[TM] Pt3Ga (1 0 1) surface [#140], 4.5 Å thick film (remark: doubtful: it includes the strain energy of another functional's geometry): surface energy σ = 2.0 J/m²
[DFT-PBEsol] Sc4Se3S [Cmmm], P substituting for Se (site 2 of 2), 1 in 12: electronic density of states near the Fermi level (within about 0.4 eV) = 0.496 states/eV per atom
[DFT (r2SCAN)] Cd2Ge2P3As [#5], As-site C, 1/4 substitution: lattice constant a = 12.25 Å, unit-cell parameter b = 5.742 Å, lattice constant c = 5.760 Å, average distance from the impurity site to the 4 nearest atoms = 2.124 Å, atomic volume change ΔΩ/Ω0 = -3.639 %
[hybrid DFT (HSE06)] Tl2PdClBr3 [#38]: average volume per atom = 35 Å³/atom
[DFT (r2SCAN)] MoPd5 (0 1 0) surface [#65], 11.6 Å thick film: workfunction = 4.5 eV
[DFT (r2SCAN)] Ti3FeN [Cmcm], (110) surface, 8.6 Å film: electronic density of states near the Fermi level (within about 0.2 eV) = 0.754 states/eV per atom
[DFT-PBEsol] Sc4SiGeS2 [#10]: average volume per atom = 19 Å³/atom
[DFT-PBEsol] Hf5TiC6 [#123], neutral Hf vacancy (site 3 of 3), simulation box of 48 atoms: electronic density of states near the Fermi level (within about 0.4 eV) = 0.211 states/eV per atom
[DFT-PBEsol] Cd6Zn2SSe7 [P3m1], neutral S-on-Se antisite (site 1 of 7), 48-atom cell: computed widest gap in the density of states around EF = 0.557 eV, computed energy separation between the highest filled and lowest empty states = 0.557 eV
[DFT (r2SCAN)] SrCuBiS3 [#63]: lattice constant a = 3.994 Å, unit-cell parameter b = 13.01 Å, lattice constant c = 10.49 Å
[DFT-PBEsol] Sn2HgS3 (1 0 0) surface [#139], 3.9 Å thick film: surface energy σ = 0.3 J/m²
[BEEF-vdW] MgPtAl5 [#123], Al-site Zn (11-fold site), 1/20 substitution (remark: doubtful: it includes the strain energy of another functional's geometry): substitution energy = 0.2 eV
[hybrid DFT (HSE06)] BaAu2SnS4 [I222], (010) surface, 3.8 Å film: mean NN distance = 2.436 Å, film thickness measured between the outermost atomic centers = 2.596 Å, minimum nearest-neighbour distance = 2.314 Å
[DFT (r2SCAN)] Ga3Al2N4P [#8], Al-site Hg (site 1 of 2), 1/6 substitution: lattice constant a = 11.05 Å, unit-cell parameter b = 3.237 Å, lattice constant c = 8.189 Å, average distance from the impurity site to the 4 nearest atoms = 2.276 Å, atomic volume change ΔΩ/Ω0 = 2.879 %
[r2SCAN+rVV10] CdZn2Se2Te [P3m1], (11-20) surface, 8.4 Å film: EA = 3.8 eV
[AM05] CuBSe2 [#12], Se-site Bi (4-fold site), 1/16 substitution (remark: doubtful: it includes the strain energy of another functional's geometry): substitution energy = 1.8 eV
[DFT (r2SCAN)] InAl3N2P2 [#6], In-site Sn, 1/4 substitution: lattice constant a = 5.925 Å, unit-cell parameter b = 3.488 Å, lattice constant c = 6.186 Å, average distance from the impurity site to the 4 nearest atoms = 2.356 Å, atomic volume change ΔΩ/Ω0 = 0.254 %
[PET-OMat-S (machine-learned potential)] Mg2CdHgSe4 [#156], Cd-site Li, 1/4 substitution: substitution energy = -0.5 eV
[hybrid DFT (HSE06)] MoPt2SiGe2 [#26] (remark: doubtful: it includes the strain energy of another functional's geometry): ΔHf = -0.6 eV/atom
[DFT (r2SCAN)] Ba6RhPd2Au [#146], neutral Pd vacancy (next to 6 Ba and 1 Rh), simulation box of 30 atoms: mean outward relaxation of the nearest neighbours around the defect = 0.121 Å, largest atomic shift in the host crystal = 0.593 Å
[HSE12] TlHfSe2Cl [P21/m], (100) surface, 8.2 Å film: EA = 3.6 eV
[r2SCAN+D4] Ga2Al2P3As [P3m1], (11-20) surface, 7.8 Å film: surface energy σ = 0.9 J/m²
[r2SCAN+rVV10] SnS2 [R-3m], Rh substituting for Sn (site 2 of 2), 1 in 12: computed widest gap in the density of states around EF = 1.091 eV, computed energy separation between the highest filled and lowest empty states = 0.000 eV; vs observed: SnS2 (P-3m1): band gap = 2.1 eV (n-type)
[DFT (r2SCAN)] Mo4AlGeC2 [#187], Ge-site Ga, 1/4 substitution: electronic density of states near the Fermi level (within about 0.4 eV) = 0.548 states/eV per atom
[rVV10] CoSeS [#156], 2D sheet, 2-layer: electronic density of states near the Fermi level (within about 0.2 eV) = 0.752 states/eV per atom
[TASK] monoclinic gadolinium sesquioxide [#12], O-site H (site 3 of 5), 1/18 substitution: M_tot per cell = 85 μ_B, highest spin magnetic moment among all atomic sites = 6.815 μ_B
[r2SCAN+rVV10] Ni2TeSe3, neutral Ni vacancy (next to 4 Se and 2 Te) in a sheet, simulation box of 36 atoms: electronic density of states near the Fermi level (within about 0.4 eV) = 0.443 states/eV per atom
[r2SCAN+rVV10] elpasolite Rb2NaInF6, Na-site Mg, 1/4 substitution: computed widest gap in the density of states around EF = 5.945 eV, computed energy separation between the highest filled and lowest empty states = 0.000 eV
[TASK] MgPd2Au5 [#55], neutral Mg-on-Pd antisite, simulation box of 32 atoms: electronic density of states near the Fermi level (within about 0.4 eV) = 0.245 states/eV per atom
[DFT (r2SCAN)] BiAlO3, slab cut parallel to the (001) plane, ~10 Å thick, indexed on the ordered crystal's axes, outermost Bi replaced by Y: ionization potential (IP) = 5.9 eV
[DFT-PBEsol] Zr2PdGa (1 1 0) surface [#123], 4.3 Å thick film: electronic density of states near the Fermi level (within about 0.2 eV) = 1.618 states/eV per atom
[AM05] FeAuZn [#129], Fe-site Al, 1/8 substitution: electronic density of states near the Fermi level (within about 0.4 eV) = 0.526 states/eV per atom, spin polarization near the Fermi level = -31.13 %, M_tot per cell = 16.04 μ_B, highest spin magnetic moment among all atomic sites = 2.400 μ_B